Calculated properties

According to MACE-MPA-0 (machine-learned potential), orthorhombic Au₃S₂TaTe₂ (Cmm2, no. 35) has an average volume per atom of 28.4 Å³ per atom.
According to r²SCAN, tetragonal AgIn₃ intermetallic (P4/mmm, no. 123) has an average volume per atom of 23.2 Å³ per atom.
According to GGA-PBEsol, ZrTaNb2N4 (Pmm2) has an average volume per atom of 10.7 Å³ per atom.
According to GGA-PBEsol, trigonal MgZnTe₂ (magnesium zinc telluride) (P3m1, no. 156) (+3% (112̄0) biaxial strain) has an average volume per atom of 31.7 Å³ per atom.
According to r²SCAN, tetragonal ThRh₂Si₂ (thorium rhodium silicide) (I4/mmm, no. 139) (-1.2% (100) biaxial strain) has an average volume per atom of 16.8 Å³ per atom.
According to r²SCAN, orthorhombic IrNi₅Cu₂Al₈ intermetallic (Cmmm, no. 65) has an average volume per atom of 12.3 Å³ per atom.
At the PET-OMAD-S (machine-learned potential) level, hexagonal AgBSn (P6₃/mmc, no. 194) shows an average volume per atom of 17.5 Å³ per atom.
According to GGA-PBEsol, tetragonal Sc₂ZnAl intermetallic (P4/mmm, no. 123) has an average volume per atom of 18.4 Å³ per atom.